With HSE12s+SOC, we obtain for a (11-20) film of CaZrP2 (about 9 Å thick (on the ordered crystal's own axes), with Cd for the outermost Ca) a calculated band gap of 0.21 eV.
Calculations on the (110) face of MoGeSi (P4/mmm, No. 123) (4.6 Å thick layer) with HSE06 yield a calculated band gap of 0.00 eV.
Calculations on the (10-10) face of Fe6Ge2P (P-62m, No. 189) (21.8 Å thick layer) with PBEsol yield a calculated band gap of 0.00 eV.
Calculations on the (010) face of aluminum antimonide (Cm, No. 8) (9.6 Å thick layer) with HSE06 yield a calculated band gap of 0.00 eV. In the lab, bulk AlSb (zincblende, F-43m) shows a band gap of 1.6 eV (0 K).